GGA-PBEsol gives BeSiP2 (I-42d) an average volume per atom of 16.5 A^3/atom.